formula  case  functional  remark  share of the conduction band edge on F [%]  spin splitting of the conduction band edge (minority minus majority) [eV]
2H-MoS2 (P63/mmc) with F on 6.25% of the S sites (2.3×10²¹ cm⁻³)  bulk layered crystal, periodic array of neutral dopants, at the undoped r2SCAN+rVV10 lattice, site symmetry m, no spin-orbit coupling  r2SCAN on r2SCAN+rVV10 geometries  not checked against measurements; another form is close in energy, and other methods may prefer it  1.8  -0.017